First-principles data

According to rev-vdW-DF2, adsorbed SiHCl$_{2}$ on Si-terminated TaSi$_{2}$(10$\bar{1}$2) carrying 17.7 pre-adsorbed Ta per nm² (periodic surface cell of 1.53 square nanometres) (remark: an adsorbed state may be short-lived; the layer has a lower arrangement that the search missed) has a minimum bond length from adsorbed-species silicon to surface tantalum of 2.59 Å, a minimum bond length from adsorbed-species hydrogen to surface tantalum of 1.92 Å, a minimum bond length from adsorbed-species chlorine to surface tantalum of 2.45 Å, a maximum Cl-Si bond length within the adsorbate of 2.44 Å and an intra-adsorbate Si–H bond length of 1.65 Å.